DFT results

Task: estimate the DFT-r2SCAN result for Ti2V2Rh [I4/mmm].
Answer: plasma frequency 3.27 eV, √⟨v_F²⟩ 2.69 ×10⁵ m/s, interconnect figure of merit ρλ 13.6 ×10⁻¹⁶ Ω m², minimum plasma frequency 2.06 eV, largest intraband plasma frequency 3.73 eV and resistivity × MFP along the best axis 10.4 ×10⁻¹⁶ Ω m²

Q: What does DFT-r2SCAN give for YMnRu [Imma]?
A: The plasma frequency is 3.59 eV, the √⟨v_F²⟩ is 3.55 ×10⁵ m/s, the interconnect figure of merit ρλ is 14.8 ×10⁻¹⁶ Ω m², the minimum plasma frequency is 2.84 eV, the largest intraband plasma frequency is 4.42 eV and the resistivity × MFP along the best axis is 10.1 ×10⁻¹⁶ Ω m².

Task: estimate the DFT-r2SCAN result for Y3PdIn2Al3 [P-62m].
Answer: plasma frequency 2.84 eV, √⟨v_F²⟩ 4.90 ×10⁵ m/s, interconnect figure of merit ρλ 31.4 ×10⁻¹⁶ Ω m², minimum plasma frequency 2.34 eV, largest intraband plasma frequency 3.06 eV and resistivity × MFP along the best axis 28.5 ×10⁻¹⁶ Ω m²

Q: What does DFT-r2SCAN give for W5Rh6Pt [Immm]?
A: The plasma frequency is 3.80 eV, the √⟨v_F²⟩ is 3.90 ×10⁵ m/s, the interconnect figure of merit ρλ is 14.8 ×10⁻¹⁶ Ω m², the minimum plasma frequency is 2.82 eV, the largest intraband plasma frequency is 4.58 eV and the resistivity × MFP along the best axis is 10.5 ×10⁻¹⁶ Ω m².

Task: estimate the DFT-r2SCAN result for Y8PtIn2 [C2/m].
Answer: plasma frequency 1.76 eV, √⟨v_F²⟩ 1.98 ×10⁵ m/s, interconnect figure of merit ρλ 34.0 ×10⁻¹⁶ Ω m², minimum plasma frequency 1.65 eV, largest intraband plasma frequency 1.91 eV and resistivity × MFP along the best axis 29.7 ×10⁻¹⁶ Ω m²

Q: What does DFT-r2SCAN give for Sr4Ni [Pm-3m]?
A: The plasma frequency is 2.97 eV, the √⟨v_F²⟩ is 4.47 ×10⁵ m/s and the interconnect figure of merit ρλ is 26.8 ×10⁻¹⁶ Ω m².

Q: What does DFT-r2SCAN give for Ca3AgAl8 [R3m]?
A: The plasma frequency is 5.04 eV, the √⟨v_F²⟩ is 6.25 ×10⁵ m/s, the interconnect figure of merit ρλ is 13.1 ×10⁻¹⁶ Ω m², the minimum plasma frequency is 4.43 eV, the largest intraband plasma frequency is 5.32 eV and the resistivity × MFP along the best axis is 11.9 ×10⁻¹⁶ Ω m².

Task: estimate the DFT-r2SCAN result for La3PtAg [P-1].
Answer: plasma frequency 2.29 eV, √⟨v_F²⟩ 2.60 ×10⁵ m/s, interconnect figure of merit ρλ 26.2 ×10⁻¹⁶ Ω m², minimum plasma frequency 2.07 eV, largest intraband plasma frequency 2.42 eV and resistivity × MFP along the best axis 23.6 ×10⁻¹⁶ Ω m²